First-principles data

1. cubic Tl2AgPdCl6 (space group #225), Pb-on-Tl substitution (Pb_Tl), substituted fraction x = 1/8: PBEsol+DMFT largest lasting magnetic moment of any d shell in the paramagnetic regime 0.373 μ_B, max. d-shell μ_inst 1.070 μ_B
2. Ba2SrBi2 (space group P-3m1): RPA@r2SCAN (remark: doubtful: it includes the strain energy of another functional's geometry) E_form -1.1 eV atom⁻¹
3. rhombohedral ordered BaSe0.5Te0.5 (11-20) surface (space group #166), film thickness 19.0 Å: r²SCAN E_vac − E_CBM 2.3 eV
4. tetragonal MoW4Ta3 (space group #123), Bi-on-Ta substitution (Bi_Ta) (site 2 of 2), substituted fraction x = 1/12: optB86b-vdW (remark: doubtful: it includes the strain energy of another functional's geometry) ΔE_sub 3.6 eV
5. In3Ga5Te4Se4 (space group Pm), neutral In-on-Ga antisite (next to 1 Ga and 3 Se), 32-atom cell, from the pure elements: r2SCAN+D3(BJ) E_f -0.1 eV
6. YScPd2 (space group Fm-3m), (110) surface, 7.1 Å film: r²SCAN surface energy γ 1.2 J m-2
7. Fe4CoAl, (110) film, about 8 Å thick, with Sn for the outermost Al: r²SCAN DOS within ~0.2 eV of EF 0.508 states/eV per atom, electron spin polarization in an energy window around EF -42.72 %, largest single-site spin moment (m_max) 2.982 μ_B
8. BaIr2Sn2 (space group P4/nmm), (100) surface, 6.8 Å film: TASK work function 3.0 eV
9. Y2PtAg (space group P4/mmm), (110) surface, 5.0 Å film: PET-OMAD-S (machine-learned potential) surface energy γ 0.9 J m-2
10. tetragonal InLa5Te4 (space group #87), neutral interstitial In (In_i), vs. pure elements, 30 atoms/cell: rVV10 (remark: doubtful: it includes the strain energy of another functional's geometry) E_f 2.8 eV
11. rhombohedral Sb2Se2Te (space group #160), Ge-on-Te substitution (Ge_Te), substituted fraction x = 1/7: DFT-LDA ΔE_sub 1.4 eV
12. tetragonal In4Ag (001) surface (space group #87), film thickness 4.9 Å: GGA-PBEsol computed E_gap 0.0 eV
13. triclinic Al8Cu3Co3 (space group #2): r²SCAN DOS within ~0.4 eV of EF 0.354 states/eV per atom
14. rhombohedral ordered CsRb0.5KLi0.5Bi (space group #160): HSE bulk elastic modulus 11 GPa
15. InAlN2 (space group Pm), Si substituting for N (site 3 of 8), 1 in 16: DFT-LDA (remark: doubtful: the moment doesn't fit the electron count, so bands are partly filled on this k-mesh) net magnetic moment of the simulation cell (spin only) 0.793 μ_B, largest single-site spin moment (m_max) 0.327 μ_B
16. orthorhombic Co6NbTi5 (space group #71): MACE-MPA-0 (machine-learned potential) mean atomic volume 13 A^3/atom